{"compound": "CdIn2SnO6", "space_group": "P-6m2", "method": "SCAN", "remark": "doubtful: it includes the strain energy of another functional's geometry", "formation energy [eV atom⁻¹]": -1.52}
{"compound": "orthorhombic TlI", "method": "r2SCAN+rVV10", "K_0 [GPa]": 19, "measured": "bulk modulus = 17.1 GPa"}